DFT results

At the DFT-HSE06 level, Cd$_{2}$Hg$_{2}$S$_{5}$Zn (#160) shows a frequency of the lowest Γ-point optical mode (negative values denote imaginary frequencies) of 24.00 cm⁻¹. According to DFT-PBEsol, NbWMo4 (Cmmm) has a frequency of the lowest Γ-point optical mode (negative values denote imaginary frequencies) of 156.5 cm⁻¹, an electron-phonon coupling strength λ of 0.293 and an electronic MFP λ$_{e}$ (T = 300 K) of 15.83 nm. According to rVV10, SSn$_{2}$Te$_{3}$ (#164) has a frequency of the lowest Γ-point optical mode (negative values denote imaginary frequencies) of -86.93 cm⁻¹. According to DFT-PBEsol, Au$_{3}$Zn$_{2}$ (#71) (cell parameters taken from Au$_{3}$Cu$_{2}$) has a frequency of the lowest Γ-point optical mode (negative values denote imaginary frequencies) of 64.66 cm⁻¹.